compound & space group & theory & remark & result & experiment \\
\hline
CaGaAl & P-6m2 & r2SCAN meta-GGA & - & E$_{f}$ -0.44 eV/atom & - \\
SnBr$_{4}$ & P2$_{1}$/c & r2SCAN+rVV10 & - & density 4.11 g/cm³; crystal binding energy relative to isolated atoms 2.62 eV/atom & density 3.7 g/cm³ (298 K), cohesive energy 2.28 eV per atom (heats of formation) \\
CoPt$_{2}$Zn & I4/mmm & r2SCAN meta-GGA & - & magnetic moment 0.59 μB per atom & - \\
GdWRu$_{2}$ & Fm-3m & r2SCAN meta-GGA & - & magnetic moment 1.56 μB per atom & - \\
Mn$_{2}$NiAuSb$_{2}$ & P3m1 & r2SCAN meta-GGA & the magnetic order is undecided & maximum on-site magnetic moment 4.27 μ_B; saturation magnetisation μ_0M_s 0.00 T; modulus of the electron spin polarization P(E$_{F}$) 0.0 %; energetic preference for ferromagnetism over the lowest-lying alternative ordering -2 meV per magnetic atom & - \\
TiPtGa & P63/mmc & DFT (PBE) & - & cell volume per atom 15.5 A^3/atom & - \\
NaNbSe2 & P63/mmc & r2SCAN+rVV10, quasi-harmonic to first order & - & mean linear thermal expansion coefficient at room temperature from r2SCAN 11.9 ×10⁻⁶ K⁻¹; r2SCAN average linear TEC in the range 300–1000 K 12.6 ×10⁻⁶ K⁻¹; r2SCAN Grüneisen parameter γ at room temperature 1.30 & - \\
K$_{3}$CrH$_{5}$ & P4/mmm & r2SCAN meta-GGA & - & cell volume per atom 19.4 A^3/atom & - \\